Calculated properties

| Formula | System | Theory | Remark | Result |
|---|---|---|---|---|
| otherwise Cl-covered Si(001)-2×1 | reaction NH3(g) → NH2* + H* (dissociative adsorption) at the two atoms of one dimer (bare Si and bare Si), 2.36 nm² cell | RPBE//r2SCAN+rVV10 | r2SCAN+rVV10 missed its lab check on barriers | energy barrier relative to the adsorbed reactants 1.04 eV; ΔE‡ relative to separated reactants -0.35 eV; E_a,rev 1.60 eV |
| methylated a-SiO2 slab modeling SiOCH, bearing 2.8 Si-CH3 groups and 1.4 OH groups per nm² | reaction O-H* + TiBr4 → O-TiBr3* + HBr, lateral cell area: 1.45 nm² | HSE06-D3(BJ)//r2SCAN+rVV10 | r2SCAN+rVV10 missed its lab check on barriers; one patch of a glass that a learned potential made; the slab may have a lower form | activation energy from the adsorbed state 0.56 eV; apparent barrier (transition state vs. separated reactants) -0.20 eV |